Computed values

| Crystal | Space group | Method | Remark | Result |
|---|---|---|---|---|
| EuYTl₂ | #123 | DFT (r2SCAN) | - | ΔH_f -0.51 eV per atom |
| Cu₂NpBr₆ | #14 | r2SCAN+U+rVV10 | - | mean Bader effective charge Q_B of Cu 0.49 e; mean Bader effective charge Q_B of Np 2.09 e; mean Bader effective charge Q_B of Br -0.51 e |
| Nd₄N₂Se₃ | #15 | DFT (r2SCAN) | - | shear elastic modulus 34.9 GPa; elastic modulus 89.8 GPa; transverse contraction ratio 0.29; mass per unit volume 6.43 g/cm³; bulk modulus B 69.3 GPa; universal elastic anisotropy (A_U) 0.51 |
| HfTaMo | #107 | DFT (r2SCAN) | - | density of states at the Fermi energy including spin-orbit interaction 1.20 per eV per atom |
| Nb₃AsP₆O₂₄ | #146 | r2SCAN + SOC | - | VB spin splitting 0.00 meV; CB spin splitting 0.00 meV |
| Cs₃SbS₃ | #198 | r2SCAN+rVV10 shifted to the HSE06 gap | - | long-wavelength limit of the optical refractive index n_∞ 2.00; electronic part of the relative permittivity (ε_el) 3.98; refractive index at a wavelength of 589 nm 2.09; V_d 14; E_onset (direct absorption, α = 1/μm) 3.60 eV; calculated onset energy in excess of the band gap E_g 0.07 eV |
| C₁₀H₈Br₂CdN₂ | #15 | r2SCAN+rVV10 | - | elastic stiffness constant C46 0.3 GPa |
| CaBeOsO5 | C2/c | DFT (r2SCAN) | - | ΔH_f -2.13 eV per atom |
| La₄Te₇ | #111 | r2SCAN+rVV10 | - | ΔH_f -1.74 eV per atom |
| YZrCo2Zn | Imm2 | DFT (r2SCAN) | metallic, and in good metals electrons carry most of the heat | B/G 2.69; longitudinal acoustic velocity 4.83 km s⁻¹; transverse sound velocity 2.41 km s⁻¹; average elastic wave velocity v_m 2.70 km s⁻¹; characteristic Debye temperature Θ 313 K; κ_ph,min 0.81 W/mK |
| La₃Ni₂Al₃ | #63 | DFT (r2SCAN) | - | 3p-projected electron count per Al site in the occupied bands 2.1; Al 3p-band center vs. E_F (occupied states) -2.12 eV |
| Ba₂CmO₄ | #55 | DFT (r2SCAN) | - | calculated E_g 0.57 eV |
| USnTe4 | Cmc21 | hybrid DFT (HSE06) | - | calculated E_g^dir 1.21 eV |
| Tl₂RuCl₆ | #139 | r2SCAN+rVV10 | - | B/G 2.21; longitudinal acoustic velocity 2.74 km s⁻¹; transverse sound velocity 1.46 km s⁻¹; average elastic wave velocity v_m 1.63 km s⁻¹; characteristic Debye temperature Θ 166 K; κ_ph,min 0.37 W/mK |
| Ba₃GeO | #140 | r2SCAN+rVV10 | - | 5p-projected electron count per Ba site in the occupied bands 5.9; occupied Ba 5p band center relative to the valence band maximum -13.98 eV; 4s-projected electron count per Ge site in the occupied bands 1.7; occupied Ge 4s band center relative to the valence band maximum -7.14 eV; 4p-projected electron count per Ge site in the occupied bands 4.2; occupied Ge 4p band center relative to the valence band maximum -0.98 eV |
| KCaRhH₆ | #216 | r2SCAN + SOC | - | SO split-off energy 0.19 eV; VB spin splitting 170 meV; CB spin splitting 0.00 meV |
| LuCuSi | #194 | DFT (r2SCAN) | - | ratio of absorption cross-section to particle volume for a small sphere suspended in water at wavelengths of 400 to 700 nm 24 μm²/μm³; ratio of absorption cross-section to particle volume for a small sphere suspended in water at wavelengths of 700 to 1350 nm 4.0 μm²/μm³ |
| Zr₂BeP | #11 | DFT (r2SCAN) | - | interband ε_2 at 0.5 eV 31; interband ε_2 at 0.75 eV 20; interband ε_2 at 1 eV 20; interband ε_2 at 1.25 eV 19; interband ε_2 at 1.5 eV 22; interband ε_2 at 2 eV 17 |
| CaIrZn₂ | #63 | DFT (r2SCAN) | - | bare intraband plasma frequency ħω_p 4.18 eV; smallest eigenvalue of the unscreened plasma frequency tensor 3.13 eV; energy of the lowest plasmon mode 10.01 eV; plasmonic FOM (−Re ε/Im ε) at 633 nm 0.35; fraction of incident sunlight absorbed by an opaque specimen 38 %; VLT (10 nm film) 23 % |
| Pu₂Ir₃Zn | #166 | DFT (r2SCAN) | - | mean Pu Bader volume 18.5 Å^3; mean Ir Bader volume 19.4 Å^3; mean Zn Bader volume 11.5 Å^3 |
| Ac₂U₂O₇ | #227 | r2SCAN+U | - | largest local spin moment inside an integration sphere 1.66 μB; average spin splitting within 1 eV below the valence band maximum 0.026 eV; average spin splitting within 1 eV above the conduction band minimum 0.029 eV; energy difference E_non-AM − E_AM between the most stable non-altermagnetic and altermagnetic orders 0.0 meV per magnetic atom |
| NiPO₄ | #5 | r2SCAN+U | - | V_zz at the Ni nucleus 6.25 ×10²¹ V/m²; Ni-site field-gradient asymmetry parameter 0.81; abs(C_Q) for Ni 24.5 MHz; highest ν_NQR(Ni) 13.5 MHz; V_zz at the P nucleus 0.80 ×10²¹ V/m²; P-site field-gradient asymmetry parameter 0.89 |
| ScTi3Pd12 | P4/mmm | DFT (r2SCAN) | - | mean Sc Bader volume 9.9 Å^3; mean Ti Bader volume 9.6 Å^3; mean Pd Bader volume 16.7 Å^3 |
| Li3PdGa3O8 | R-3m | DFT (r2SCAN) | - | mean Bader effective charge Q_B of Li 0.91 e; mean Bader effective charge Q_B of Pd 1.41 e; mean Bader effective charge Q_B of Ga 1.96 e; mean Bader effective charge Q_B of O -1.25 e |